Simulation summary

Calculations on OPb2Sb2Sr2 in #107 with LAK (remark: doubtful: it includes the strain energy of another functional's geometry) yield a mixing energy relative to Sr4Sb2O and Pb4Sb2O in the I4mm structure of -53.14 meV atom⁻¹.